r2SCAN+U+rVV10 predicts that MgMnTi2O6 (R3) has a ρ of 4.29 g cm⁻³ and an energy above the lowest-energy combination of other phases of 3 meV/atom.
r2SCAN+U+rVV10 gives monoclinic MnGe2Se4 (C2/m) a ρ of 4.71 g cm⁻³ and an energy above the lowest-energy combination of other phases of 33 meV/atom.
r2SCAN+rVV10 predicts that CuGa5Te8 (P-42m) has a ρ of 5.72 g cm⁻³, an energy above the lowest-energy combination of other phases of 7 meV/atom and an atomization energy per atom of 3.17 eV atom⁻¹.
r2SCAN+U predicts that orthorhombic CaZnGeO4 (Pnma) has a ρ of 4.45 g cm⁻³ and an energy above the lowest-energy combination of other phases of 18 meV/atom.
r2SCAN+rVV10 gives SrTl (Pm-3m) a ρ of 7.40 g cm⁻³ and an atomization energy per atom of 2.68 eV atom⁻¹.
r²SCAN predicts that tetragonal Pd12SnBi3 (P4/mmm) has a ρ of 12.38 g cm⁻³, an energy above the lowest-energy combination of other phases of 21 meV/atom, an atomization energy per atom of 3.98 eV atom⁻¹ and a total DOS at the Fermi energy of 0.69 per eV per atom.
r²SCAN gives hexagonal Y3FeAl3Si2 (P-62m) a ρ of 4.44 g cm⁻³, an energy above the lowest-energy combination of other phases of 6 meV/atom, an atomization energy per atom of 4.78 eV atom⁻¹ and a total DOS at the Fermi energy of 0.17 per eV per atom.
r²SCAN predicts that monoclinic Ag2Te has a ρ of 8.24 g cm⁻³, an energy above the lowest-energy combination of other phases of 9 meV/atom, an atomization energy per atom of 2.76 eV atom⁻¹ and a total DOS at the Fermi energy of 0.01 per eV per atom. Experiment gives it a density of 8.4 g/cm³ (hessite, calculated from X-ray cell) and a cohesive energy of 2.82 eV per atom (heats of formation).